Calculated properties

Crystal, System, Method, Remark, Result
tetragonal (P42/nmc) HfO2:La with La at a cation-site fraction of 6.25% and compensating V_O at an O-site fraction of 1.56%, "stress-free, one quasi-random Hf30La2O63 cell", DFT (PBEsol), "the same calculation in r2SCAN+rVV10 missed its lab check; the tetragonal cell is distorted, and is tetragonal only on average", "mean static dielectric constant at fixed strain 38.9; minimum principal static dielectric constant (clamped, constant strain) 26.1; intermediate principal low-frequency dielectric constant at constant strain, ionic plus electronic 34.1; greatest principal value of the static relative permittivity tensor at zero strain change 56.5"
polar orthorhombic (Pca21) Hf0.5Zr0.5O2 with Si on 6.25% of the cation sites, "(001) film at -2% biaxial strain, one quasi-random Hf15Zr15Si2O64 cell", r2SCAN meta-GGA, not checked against measurements, "mean static dielectric constant at fixed strain 24.2; ε⊥ (static, normal to the film plane, fixed strain) 29.0; mean optical dielectric constant 4.77; static k value along the long a-axis at fixed strain 18.4; static dielectric constant along b at fixed strain 25.1; static dielectric tensor component ε33 at fixed strain, with 3 along the polar axis c 29.0"
"titanium-doped tetragonal-phase ZrO2 (P42/nmc), doping level 6.25% of cation sites", "clamped to the polar phase's (111) plane at -2% biaxial strain, in its own lowest orientation, one quasi-random Zr30Ti2O64 cell", DFT-LDA, the same calculation in r2SCAN+rVV10 missed its lab check; linear only in small fields, "mean static dielectric constant at fixed strain 41.0; static κ normal to the film at fixed strain, fourfold axis about 55° off the film normal 50.1; minimum principal static dielectric constant (clamped, constant strain) 20.9; intermediate principal low-frequency dielectric constant at constant strain, ionic plus electronic 39.9; greatest principal value of the static relative permittivity tensor at zero strain change 62.2"
cation-codoped polar orthorhombic ZrO2 containing In (3.12% of cation sites) and Ta (3.12% of cation sites), "stress-free, one quasi-random Zr30InTaO64 cell", DFT (PBEsol), -, "mean static dielectric constant at fixed strain 26.4; static k value along the long a-axis at fixed strain 22.7; static dielectric constant along b at fixed strain 29.0; static dielectric tensor component ε33 at fixed strain, with 3 along the polar axis c 27.5"
"In-Nb co-doped m-HfO2 (P21/c), 3.12 cat% In and 3.12 cat% Nb", "stress-free, one quasi-random Hf30InNbO64 cell", HSE06 hybrid DFT, -, "mean static dielectric constant at fixed strain 17.4; minimum principal static dielectric constant (clamped, constant strain) 14.6; intermediate principal low-frequency dielectric constant at constant strain, ionic plus electronic 18.0; greatest principal value of the static relative permittivity tensor at zero strain change 19.8"
anatase TiO2 with 2 Y for Ti and 1 O vacancy in 12 formula units, "lowest arrangement found, stress-free, space group P1, the ideal anatase cell's axes a ≤ b, single domain at 0 K and fixed strain", r2SCAN+rVV10 with PBEsol's Born charges and ε∞, "this method missed its lab check; the cell is polar, so this may be a frozen ferroelectric's response", average static dielectric constant 33.0; static κ along the a axis 46.8; b-axis static k value 30.2; static dielectric constant along c 22.1
rocksalt MgO with 8 Mg replaced by Sr in a supercell of 16 formula units, "one quasi-random cell, stress-free, space group P1, pseudocubic axes a ≤ b ≤ c, single domain at 0 K and fixed strain", DFT-LDA, "the same calculation in r2SCAN+rVV10 missed its lab check; r2SCAN+rVV10 misses the rise in permittivity seen in real (Be,Mg)O films", average static dielectric constant 14.2; static κ along the a axis 12.8; b-axis static k value 14.7; static dielectric constant along c 14.9
t-phase ZrO2 (space group P42/nmc) with 3.12 cation% Sc and 3.12 cation% Nb, "stress-free, one quasi-random Zr30ScNbO64 cell", r2SCAN meta-GGA, the same calculation in r2SCAN+rVV10 missed its lab check, "mean static dielectric constant at fixed strain 58.9; minimum principal static dielectric constant (clamped, constant strain) 18.3; intermediate principal low-frequency dielectric constant at constant strain, ionic plus electronic 78.1; greatest principal value of the static relative permittivity tensor at zero strain change 80.2"
monoclinic (P21/c) ZrO2, "clamped to the polar phase's (001) plane at +2% biaxial strain, in its own lowest orientation", r2SCAN+rVV10, not checked against measurements, "mean static dielectric constant at fixed strain 19.5; static out-of-plane κ at fixed strain, long and twofold axes in the film plane 22.2; mean optical dielectric constant 4.86; minimum principal static dielectric constant (clamped, constant strain) 16.4; intermediate principal low-frequency dielectric constant at constant strain, ionic plus electronic 20.0; greatest principal value of the static relative permittivity tensor at zero strain change 22.2"
anatase-type TiO2, "(100) film at +0.5% biaxial strain, space group Imma, the ideal anatase cell's axes, single domain at 0 K and fixed strain", DFT (PBEsol), the same calculation in r2SCAN+rVV10 missed its lab check, average static dielectric constant 53.3; static out-of-plane permittivity 59.7; static κ along the a axis 59.7; b-axis static k value 70.1; static dielectric constant along c 30.0
t-phase ZrO2 (space group P42/nmc) with 12.5 cation% La and 12.5 cation% Nb, "stress-free, one quasi-random Zr24La4Nb4O64 cell", HSE06 hybrid DFT, "the same calculation in r2SCAN+rVV10 missed its lab check; the tetragonal cell is distorted, and is tetragonal only on average", "mean static dielectric constant at fixed strain 37.8; minimum principal static dielectric constant (clamped, constant strain) 24.5; intermediate principal low-frequency dielectric constant at constant strain, ionic plus electronic 41.8; greatest principal value of the static relative permittivity tensor at zero strain change 47.1"
"O-deficient, N-doped tetragonal HfO2 (P42/nmc) with 6.25% N on anion sites and 3.12% compensating vacancies on O sites", "stress-free, Hf32O58N4 cell", DFT (PBEsol), "the same calculation in r2SCAN+rVV10 missed its lab check; the tetragonal cell is distorted, and is tetragonal only on average", "mean static dielectric constant at fixed strain 36.7; minimum principal static dielectric constant (clamped, constant strain) 22.4; intermediate principal low-frequency dielectric constant at constant strain, ionic plus electronic 36.9; greatest principal value of the static relative permittivity tensor at zero strain change 50.7"